DFT results

* CaNi2P4(100) (Fddd, orthorhombic), thickness t = 5.1 Å: HSE06 calculated bandgap energy 0.00 eV